Simulation summary

| Formula | Symmetry | Case | Method | Remark | Result |
|---|---|---|---|---|---|
| cubic N1 W1 | Pm-3m | Ga at an interstitial site (Ga$_\text{i}$) | optB86b-vdW on r²SCAN geometries | not checked against measurements | E$_{sol}$(Ga) vs. bulk Ga 1.44 eV |
| one Zn atom adsorbed on (2×1)-O/Mo(110) with 1/2 ML O at 3-fold hollow sites | - | unreacted with the surface | DFT (PBEsol) | the same calculation in r2SCAN+rVV10 missed its lab check | adsorption energy relative to the isolated gas-phase atom (positive = exothermic) 1.04 eV |
| wurtzite GaN | - | P-Fe pair (P$_\text{N}$–Fe$_\text{Ga}$), in its lowest form at each charge | hybrid DFT (HSE06) | not checked against measurements | transition level ε(-1/0) measured from the VBM 2.61 eV; dε(0/-1)/dP, referenced to the VBM 8 meV/GPa; d[E$_C$ − ε(0/-1)]/dP 30 meV/GPa |
| cubic B1 N1 | F-43m | Na substituting for B (Na$_\text{B}$), charge -2 | r²SCAN + T-matrix | not checked against measurements; the defect's scattering is probably a little low; a charged defect's resonance can depend on the cell's size | lowest resonant phonon-scattering frequency, sharp or broad, from the scattering phase shifts 7.8 THz |
| silicon oxidation by aqueous H$_2$O$_2$ in the cluster approximation (Si-Si bond of Si(OH)$_3$-SiH$_2$OH) | - | 3 further explicit waters, etchant at 1 mol/L, multistep oxidation | LC-ωPBE-D3(BJ)/SMD//B3LYP-D4 | this method missed its lab check; the change with temperature is unreliable | log10 of the reaction rate per bond in 1/s from the Eyring equation at 80 °C with 1 M etchant -6.6 |
| F on O's site in amorphous In-Ga-Zn oxide (In:Ga:Zn = 5:1:3) | - | at an O site originally bonded to Zn at 1.90 Å, Zn at 2.10 Å, In at 2.11 Å, In at 2.15 Å | DFT (r2SCAN) | a learned potential made the glass; not checked against measurements; one site in one model | Fermi level, counted upwards from the conduction band minimum, at which the ion takes two electrons and parts into a neutral O vacancy and a distant ion (charge +1) 0.94 eV |
| amorphous Ta2O5 with 4.7 OH per nm² | - | Zr atom (in C6H18N3Zr; bonded to 3 N, and to 2 O of the surface) of the adsorbed product of the step O-H* + Zr(NMe2)4 → O-Zr(NMe2)3* + HNMe2, coverage 0.79 per nm² | HSE06 ΔSCF on r²SCAN+rVV10 geometries | its lab check passed, but had no case like this; one small patch, and a learned potential made the glass; the surface is metastable, as it has a lower form; its calibration, in a metal, may not carry over; the product may have lower forms; less sure for a transition metal in a compound | BE(Zr 3d5/2) relative to E$_{vac}$ of the surface prior to adsorption (single-line experimental calibration) 185.35 eV |
| clean β-Si$_3$N$_4$ (0001) surface after reconstruction | - | one impact of a neutral 25 eV He atom, incident along the normal, on a line that passes 1.78 Å from N 0.8 Å below the top and 0.46 Å from Si 1.9 Å below the top, slab at 0 K | r²SCAN molecular dynamics | the pseudopotentials make the closest collision's repulsion too low; one trajectory, not a mean | largest depth attained by He along the inward normal from the uppermost host atom (negative above it) 1.41 Å; nearest approach of the impinging particle to any nitrogen atom 1.34 Å; nearest approach of the impinging particle to any silicon atom 0.89 Å; highest single-atom silicon recoil energy in the target 3.48 eV; highest single-atom nitrogen recoil energy in the target 1.31 eV |
| wurtzite-type GaN with zinc substituted on 37.5% and molybdenum on 12.5% of the cation sites | - | stress-free, one quasi-random Ga24Zn18Mo6N48 cell | HSE06 on r²SCAN+rVV10 geometries | this method missed its lab check; a structure wasn't relaxed in its final electronic state; a structure has almost no gap, so the k-mesh may be too coarse | calculated VBM–CBM gap (counting any defect levels) 0.5 eV |
| cubic GaP | - | vacancy-Sn pair (V$_\text{Ga}$–Sn$_\text{Ga}$), in the lowest form on its migration path | DFT (r2SCAN) | a rival form or path lies close; not checked against measurements | lowest diagonal component of the elastic dipole tensor in its principal axes, for charge state -2 and a Fermi level at the valence band edge (positive if it swells the crystal) -2.8 eV; elastic dipole tensor, middle principal component, q = -2, E$_F$ at VBM, positive if the defect expands the lattice -1.7 eV; most positive principal value of the elastic dipole tensor for charge state -2, Fermi level pinned at the VBM (positive for an expansive defect) -1.3 eV |
| fourth transition state in the aqueous cleavage of the Si-N bond of SiF2-NH in the ring SiF2NH(SiH2NH)3 (a cluster model of silicon nitride) by HF | - | 3 further explicit waters, etchant at 1 mol/L, associative path; at this point: 3 H transfers | ωB97M-V/SMD//B3LYP-D4 | - | Wiberg bond index of the Si–N bond to the leaving group 0.58; IAO atomic charge at the Si centre 1.88 e; IAO partial charge of the leaving nitrogen atom -1.14 e |
| bixbyite Y$_2$O$_3$ | - | N-N pair (N$_\text{O}$–N$_\text{O}$), charge +2, spin 1, about C2 symmetry, nucleus: O with 4 Y at 2.20 to 2.35 Å, 4.61 Å from the atom with the most spin, mean of 2 alike | hybrid DFT (HSE06) | - | ¹⁷O principal hyperfine coupling constant (smallest in magnitude) -0.64 MHz; principal component of A(¹⁷O) with the second-largest magnitude -0.72 MHz; oxygen-17 hyperfine interaction tensor eigenvalue farthest from zero -1.74 MHz; core contribution to the ¹⁷O Fermi contact term 0.27 MHz |
| the reaction SiHCl3* → SiCl3* + H* on Si-terminated MnP-type RhSi(011) (axes b < a < c) precovered with 20.2 Rh per nm² | - | 1.58 nm² cell | harmonic transition-state theory on optB88-vdW//rev-vdW-DF2 | the same calculation in rev-vdW-DF2 missed its lab check on clean surfaces' barriers; the path may rise further; only an estimate, as no saddle converged; may be too fast, as any rise to the separated fragments isn't counted; further bonds break past the saddle | log10 of the probability of reaction per surface impingement from the gas at 300 °C 0.0 |
| SiFI* → SiF* + I* on Co/Si-terminated CoSi$_2$(110) | - | - | rev-vdW-DF2 | - | stretched Si-I bond length in the TS geometry (bond breaking) 2.79 Å; rigid-slab imaginary frequency at the first-order saddle point, given as a positive number 21 cm-1; q$_{ads}$(TS), net Bader charge -0.19 e; ZPE correction to E$_a$,fwd -0.02 eV |
| tetragonal BaTiO$_3$(001) thin film (space group P4mm) with platinum (001) top and bottom electrodes shorted together | - | 17 cation planes thick, ending in TiO2, fcc Pt strained to fit the film, abrupt single-domain model, with Hf in place of all the outermost cations at its top interface, polarized toward the top interface | PBEsol on r²SCAN+rVV10 geometries | not checked against measurements; a band edge may be pinned at the Fermi level; carriers spilled into the film in r2SCAN+rVV10, so barriers and fields reflect a pinned band edge, not the interface in the reference capacitor | change in conduction band offset at the top electrode relative to the stoichiometric interface 0.71 eV |
| rearranged, initially bare monoclinic ZrO$_2$(001) surface at an adsorbed HBr coverage of 11.2 nm⁻² | - | removal of one surface atom as ZrBr4(g), 1.07 nm² cell | r²SCAN+rVV10 | not checked against measurements; a rebuilt layer, which a real surface needn't reach; an upper bound | energy cost of removal at the easiest site found, with any ligands abstracted from the surface 1.60 eV |
| MgCp2 adsorbed on bare θ-TaN(0001), ending in Ta | - | coverage 1.12 per nm², intact | r²SCAN+rVV10 | partly dissociated, with a bond stretched by over 18%; the surface is metastable, as it has a lower form; at best metastable, as a reacted form is lower in r2SCAN+rVV10 | net charge of the adsorbed species by Bader partitioning -2.22 e; adsorption-induced work function change -2.00 eV |
| orthorhombic N2 O1 Si2 | Cmc2$_1$ | Co substituting for Si (Co$_\text{Si}$), net spin 5 μB at charge 0 and 4 μB at charge -1 | DD-r²SCAN | such barriers missed their lab check, and real ones can be far lower | Marcus barrier for valence-band hole capture by the -1 charge state 0.38 eV |
| gas-phase ion-pair formation e⁻ + Ti(MeCp)H3 → Ti(MeCp)H2⁺ (rearranged) + H⁻ + e⁻ | - | - | CCSD(T)//ωB97X-D3(BJ) | not checked against measurements; some of this molecule's thresholds have a large triples correction | thermodynamic threshold (T = 0 K) 8.25 eV |
| ZnO (zinc(II) oxide) | - | Zn-site Tc, charge +1, spin 2, about Cs symmetry, nucleus: O with 3 Zn at 1.99 to 2.01 Å and 1 Tc at 2.10 Å, 2.1 Å from the atom with the most spin | r²SCAN on HSE06 geometries | in a test radical the isotropic part was over 25% off the all-electron value | isotropic hyperfine interaction with the oxygen-17 nucleus -1.34 MHz; axial component of the ¹⁷O hyperfine tensor, (A∥ − A$_{iso}$)/2 1.36 MHz |
| MeOH adsorbed on α-cristobalite SiO2(101) with 4.9 Cl per nm² | - | coverage 0.61 per nm², intact | ωB97M-V//r²SCAN+rVV10 | not checked against measurements | binding energy to the surface (negative if bound) -0.42 eV |
| clean MgO(100) surface with an adsorbed Sb_4 cluster | - | unreacted with the surface | HSE06+D3(BJ)//r²SCAN+rVV10 | the same calculation in r2SCAN+rVV10 missed its lab check | ΔE(upright or heaped − flat-lying) -0.99 eV |
| HfZrO4 | Pc | Si on Hf's site next to a vacancy of O, on the O site with 2 Hf + 1 Zr neighbours at a mean 2.11 Å, net spin 0 μB at charge 0 and 1 μB at charge -1, in a metastable form at charge -1 | hybrid DFT (HSE06) | it has rearranged away from the named sites; from an extrapolated curve; such values missed their lab check | ΔE$_{rel}$ at q = -1, initial geometry q = 0 0.80 eV; Huang-Rhys parameter for charge state -1, from the relaxed geometry of charge state 0 18 |
| amorphous indium gallium zinc oxide with an atomic ratio of In:Ga:Zn = 2:3:1 | - | In atom (bonded to 5 O at 2.04 to 2.14 Å), defect-free, quenched sample 5 | HSE06 on r²SCAN geometries | such values missed their lab check, which had only other elements; a learned potential made the glass | ¹¹⁵In nuclear quadrupole coupling constant (C_Q) 189 MHz |